Simulation summary

1. Pd₅Sn₈ (Pm-3m): r2SCAN meta-GGA calculated E_gap 0.00 eV
2. InO₁₄P₂Sb₃ (P1): r²SCAN+rVV10 calculated E_gap 1.81 eV
3. Be₂S₃Sb₂Sr₄ (P-3m1): HSE06 hybrid DFT calculated E_gap 0.90 eV
4. In₅Mg₃Te₁₂Tl (I-4): HSE06 hybrid DFT calculated E_gap 1.58 eV
5. BBe₈Cl₃F₁₆ (Imm2): HSE06 hybrid DFT calculated E_gap 6.49 eV
6. RbKTa2Te2O12 (Imm2): HSE06 hybrid DFT calculated E_gap 4.24 eV
7. SrB5C2N2H3 (P1): HSE06 hybrid DFT calculated E_gap 3.15 eV
8. Al₅As₃S₃ (Pc): HSE06 hybrid DFT calculated E_gap 2.47 eV
9. Au₈In₇Se₁₆Sn (P-4): HSEsol calculated E_gap 1.41 eV
10. F₇GaTi (Imma): r2SCAN meta-GGA calculated E_gap 4.78 eV
11. Ba₉Bi₂Te₆ (P2₁/c): HSE06 hybrid DFT calculated E_gap 1.22 eV
12. NiMnAl2O6 (P-1): r²SCAN+U calculated E_gap 1.88 eV